LaYCo$_{2}$Ge$_{4}$ (Amm2) / DFT (r2SCAN) / field gradient Vzz (La): 4.23 ×10²¹ V/m² / field gradient's asymmetry (La): 0.62 / quadrupole coupling size (La): 21.0 MHz / highest NQR line (La): 4.33 MHz / field gradient Vzz (Y): 1.73 ×10²¹ V/m² / field gradient's asymmetry (Y): 0.51